First-principles data

Within r2SCAN meta-GGA, InGaAl2P2Sb2 (space group P2) (+1.2% biaxial strain in the (001) plane) is found to have a volume of 26.2 Å³/atom.